Simulation summary

Within r2SCAN meta-GGA, Rb6Cl2IBr3 (C2) (remark: doubtful) is found to have a hole mass (harmonic mean over directions) of 2.301 m_e.

Within r2SCAN meta-GGA, SnHgK2SSe3 (Cm) (remark: doubtful) is found to have a hole mass (harmonic mean over directions) of 1.189 m_e.

Within r2SCAN meta-GGA, Cu4LiNaK2Se4 (C2/m) is found to have a hole mass (harmonic mean over directions) of 0.216 m_e and a highest zone-centre vibration of the computed cell of 229.9 cm⁻¹.

Within DFT (PBEsol), Mg2BaSeS2 (Immm) (remark: doubtful) is found to have a hole mass (harmonic mean over directions) of 0.437 m_e.

Within TM, AlB4N5 (I-4m2) (remark: doubtful) is found to have a hole mass (harmonic mean over directions) of 0.953 m_e.

Within mBEEF, Cs2TeCl4IBr (I4mm) is found to have a hole mass (harmonic mean over directions) of 1.619 m_e.

Ga4AlP5 (Imm2) was studied in r2SCAN meta-GGA, where its hole mass (harmonic mean over directions) equals 0.253 m_e.

BeCdGe2As4 (I-4) was studied in GLLB-SC, where its hole mass (harmonic mean over directions) equals 0.118 m_e.

Be4Li2NaKP4 (C2/m) was studied in vdW-DF-cx, where its hole mass (harmonic mean over directions) equals 0.445 m_e.

SrHe2TiF6 (Fm-3m) was studied in r2SCAN meta-GGA (remark: doubtful), where its hole mass (harmonic mean over directions) equals 6.414 m_e.

HgAlTeI (P3m1) was studied in DFT (PBEsol) (remark: doubtful: it relaxed to a cell whose proportions differ from the given one's by over 8%), where its hole mass (harmonic mean over directions) equals 0.724 m_e, its shear modulus (Hill average) equals 8.94 GPa, its Young's modulus (Hill average) equals 22.38 GPa, its elastic constant C11 equals 41.55 GPa and its elastic constant C12 equals 11.42 GPa.

Within SG4, TaScO4 (Cmmm) is found to have a hole mass (harmonic mean over directions) of 2.140 m_e, a shear modulus (Hill average) of 94.56 GPa, a Young's modulus (Hill average) of 245.2 GPa, a Poisson's ratio (Hill average) of 0.297 and a longitudinal speed of sound in a polycrystal of 6.947 km/s.